Simulation summary

crystal, space group, theory, remark, result
Mg2LaCdP3, P63/mmc, GGA-PBEsol, without LO-TO splitting, ω_max(Γ) 403 1/cm
Zr₃SiO₈, I-42m, r²SCAN, doubtful: two programs disagree under PBEsol, mean phonon thermal conductivity κ_ph at a temperature of 300 K 4.030 W m⁻¹ K⁻¹; lattice thermal conductivity perpendicular to the c axis at 300 K 4.348 W m⁻¹ K⁻¹; lattice thermal conductivity in the c direction at 300 K 3.395 W m⁻¹ K⁻¹; lattice thermal conductivity (κ_xx + κ_yy + κ_zz)/3 at 300 K with one isotope per element 4.049 W m⁻¹ K⁻¹
P2Te2SeS, P-1, r²SCAN, -, lowest optical-branch frequency at the BZ center (negative for an imaginary mode) 41.67 1/cm
MgZnCd₅Te₇, Cm, GGA-PBEsol, -, volume per atom 33.1 A^3/atom